BEEF-vdW on rev-vdW-DF2 geometries gives an ordered monolayer of the thiol C11H25NS (R-SH → RS* + ½ H2, R = 11-aminoundecyl) on bare Ta(110) substrate (molecules packed at 3.72 per nm², 2 to a cell) (remark: not checked against measurements) a SAM formation energy per molecule vs the unfunctionalized surface and gas-phase precursor (negative if exothermic) of -3.31 eV and a work function of the bare surface of 5.01 eV. r2SCAN+rVV10 on rev-vdW-DF2 geometries predicts that an ordered monolayer of the sulfonic acid C8H18O3S (R-SO3H → RSO3* + ½ H2, R = octyl) on bare Rh(111) substrate (molecules packed at 4.02 per nm², 1 to a cell) (remark: not checked against measurements) has a SAM formation energy per molecule vs the unfunctionalized surface and gas-phase precursor (negative if exothermic) of -2.05 eV and a work function of the bare surface of 5.25 eV. rev-vdW-DF2 gives an ordered monolayer of the sulfonic acid C8H18O3S (R-SO3H → RSO3* + H*, R = octyl, H* on a surface anion) on clean rutile GeO<sub>2</sub>(110) slab (molecules packed at 4.2 per nm², 3 to a cell) (remark: not checked against measurements; sensitive to the slab's thickness; not every molecule is bonded to the surface) a SAM formation energy per molecule vs the unfunctionalized surface and gas-phase precursor (negative if exothermic) of -2.38 eV and a grafting energy per unit area from the vapour onto the ungrafted surface (negative = favourable) of -10.0 eV/nm². BEEF-vdW on rev-vdW-DF2 geometries gives an ordered monolayer of the carboxylic acid C19H38O2 (R-COOH → RCOO* + ½ H2, R = octadecyl) on bare (110)-oriented RuAl surface (molecules packed at 3.19 per nm², 2 to a cell) (remark: not checked against measurements; r2SCAN+rVV10's magnetism here may be an artefact) a SAM formation energy per molecule vs the unfunctionalized surface and gas-phase precursor (negative if exothermic) of -2.13 eV and a work function of the bare surface of 4.91 eV. rev-vdW-DF2 predicts that an ordered monolayer of the alkyne C8H6 (R-C≡CH → RCC* + ½ H2, R = phenyl) on bare Ir(111) (5.24 molecules per nm², 2 per cell) (remark: not checked against measurements; a thicker slab probably binds a little more strongly) has a SAM formation energy per molecule vs the unfunctionalized surface and gas-phase precursor (negative if exothermic) of -1.80 eV and a grafting energy per unit area from the vapour onto the ungrafted surface (negative = favourable) of -9.5 eV/nm². r2SCAN+rVV10 on rev-vdW-DF2 geometries gives an ordered monolayer of the alcohol C4H10O (R-OH → RO* + H*, R = butyl, H* on a surface anion) on bare (10-10)-oriented GaN surface (molecules packed at 3.04 per nm², 1 to a cell) (remark: not checked against measurements) a SAM formation energy per molecule vs the unfunctionalized surface and gas-phase precursor (negative if exothermic) of -3.04 eV. optB88-vdW on rev-vdW-DF2 geometries gives an ordered monolayer of the phosphonic acid C18H39O3P (R-PO(OH)2 → RPO3H* + ½ H2, R = octadecyl) on bare W(110) substrate (molecules packed at 3.54 per nm², 1 to a cell) (remark: not checked against measurements) a SAM formation energy per molecule vs the unfunctionalized surface and gas-phase precursor (negative if exothermic) of -4.80 eV. BEEF-vdW on rev-vdW-DF2 geometries gives an ordered monolayer of the amine C12H27N (R-NH2 → RNH2*, R = dodecyl) on bare Ag(111) substrate (molecules packed at 5.56 per nm², 2 to a cell) (remark: not checked against measurements; not every molecule is bonded to the surface) a SAM formation energy per molecule vs the unfunctionalized surface and gas-phase precursor (negative if exothermic) of -1.04 eV. BEEF-vdW on rev-vdW-DF2 geometries predicts that an ordered monolayer of the sulfonic acid C6H6O3S (R-SO3H → RSO3* + ½ H2, R = phenyl) on bare Pt(111) substrate (molecules packed at 5 per nm², 2 to a cell) (remark: not checked against measurements; includes a rearrangement of the surface) has a SAM formation energy per molecule vs the unfunctionalized surface and gas-phase precursor (negative if exothermic) of -0.16 eV. r2SCAN+rVV10 on rev-vdW-DF2 geometries predicts that an ordered monolayer of the amine C18H39N (R-NH2 → RNH2*, R = octadecyl) on Al<sub>2</sub>O<sub>3</sub>(1-102) (α phase, clean surface) (molecules packed at 2.74 per nm², 2 to a cell) (remark: not checked against measurements) has a SAM formation energy per molecule vs the unfunctionalized surface and gas-phase precursor (negative if exothermic) of -3.26 eV. optB88-vdW on rev-vdW-DF2 geometries gives an ordered monolayer of the phosphonic acid C10H6F17O3P (R-PO(OH)2 → RPO3H* + H*, R = 1H,1H,2H,2H-perfluorodecyl, H* on a surface anion) on clean rutile TiO<sub>2</sub>(110) slab (molecules packed at 2.61 per nm², 1 to a cell) (remark: not checked against measurements; sensitive to the slab's thickness) a SAM formation energy per molecule vs the unfunctionalized surface and gas-phase precursor (negative if exothermic) of -3.84 eV. r2SCAN+rVV10 on rev-vdW-DF2 geometries gives an ordered monolayer of the sulfonic acid C12H26O3S (R-SO3H → RSO3* + H*, R = dodecyl, H* on a surface anion) on bare tetragonal SrTiO3(001), SrO-ended (4.95 molecules per nm², 3 per cell) (remark: not checked against measurements) a SAM formation energy per molecule vs the unfunctionalized surface and gas-phase precursor (negative if exothermic) of -3.67 eV.